A (130) slab of BYF (BaY₂F₈) (#12) was studied in DFT (r2SCAN), where its surface energy γ equals 0.64 J m-2. A (110) slab of ordered GaSb₀.₂₅As₀.₇₅ (#215) was studied in r²SCAN+rVV10, where its surface energy γ equals 0.77 J m-2. Within r²SCAN+U, MnTiO4 (P21/c) is found to have an incompressibility of 235 GPa. Fe₅GeB₂ (#140) was studied in DFT (r2SCAN), where its shear modulus G equals 114 GPa and its tensile modulus equals 287 GPa. Within vdW-DF3-opt2, Li₂N₂H₆Te (#12) is found to have a computed bandgap energy of 2.14 eV. A neutral N monovacancy (V_{N}) in ScMn₄N₅ (#156) was studied in DFT (r2SCAN), where its change in net magnetic moment per vacancy equals 0.95 μ_B. Within rev-vdW-DF2, PdAgTe₄ (#164) is found to have a density of 7.88 g/cm^3 and a N(E_F) of 0.687 per eV per atom. Within hybrid DFT (HSE06), NaLa₂₃V₇O₄₈P (#1) is found to have a density of 5.72 g/cm^3 and an E_compound − E_competing phases of 62 meV atom⁻¹.